Computed values

compound; space group; functional; formation enthalpy [eV per atom]
WMoB2; Amm2, No. 38; DFT (r2SCAN); -0.45
CsSbAs2O6; P-3m1; r2SCAN+rVV10; -1.53
Ti3Fe3C; Fd-3m, No. 227; DFT (r2SCAN); -0.41
K7Sr2Ni; C2/m; DFT (r2SCAN); 0.04